Simulation summary

formula  symmetry  case  theory  remark  result
Tl2NaRbOBr2  No. 44  -  rev-vdW-DF2  -  mean atomic volume 32.6 Å^3/atom
Pd7Rh6Th4  No. 229  -  r2SCAN meta-GGA  -  magnetic moment per atom 0.00 Bohr magnetons per atom
PdZr  No. 129  point defect H_i  DFT (PBEsol)  -  E_b of one added H atom 1.01 eV; relaxation volume Ω_rel of an interstitial hydrogen atom 2.6 Å^3; change in the cell's net magnetic moment due to a single hydrogen interstitial 0.00 Bohr magnetons
Ni4Ce3Si4  No. 71  -  r2SCAN meta-GGA  the magnetic order is undecided  largest atomic magnetic moment 0.65 Bohr magnetons; magnetisation μ_0M 0.00 T; abs((N_↑ − N_↓)/(N_↑ + N_↓)) at E_F 0.0 %; E(lowest non-FM order) − E(FM) -6 meV per magnetic atom